DFT results

bare monoclinic HfO2(-111), surface Hf atom (bonded to 6 O, and to O of the adsorbate; 0.8 Å below the adsorbate-free surface's top heavy atom; one of 2 alike) beside reacted hexafluoroacetylacetone (enol) (split into C5HF6O2 (on Hf) and H (on O)), coverage 0.76 per nm² | HSE06 ΔSCF on r2SCAN+rVV10 geometries (remark: its lab check passed, but had no case like this; other products may be lower; less sure for a transition metal in a compound) | XPS chemical shift of Hf 4f7/2 from the substrate component: -0.13 eV
α-cristobalite SiO2(101) with 4.9 single silanols per nm², Hf atom (in Br2H2HfN; bonded to N and 2 Br, and to 2 O of the surface) of the adsorbed product of the step O-HfBr3* + NH3 → O-HfBr2(NH2)* + HBr (earlier: HfBr4 binds at O-H and loses Br as HBr), coverage 0.61 per nm² | r2SCAN ΔSCF on r2SCAN+rVV10 geometries (remark: not checked against measurements; the product may have lower forms; less sure for a transition metal in a compound) | Hf 4f7/2 BE shift from Hf with 4 bonded Br neighbors in HfBr4 vapor: -0.99 eV | Hf 4f7/2 CLS in the initial-state approximation, relative to Hf bonded to 4 Br in an isolated HfBr4 molecule: -0.71 eV | screening contribution to the Hf 4f7/2 binding energy shift with respect to Hf bound to 4 Br atoms in gaseous HfBr4: -0.28 eV